DFT results

Pb4S3Se (Pmmn) by optB86b-vdW → calculated band gap 0.39 eV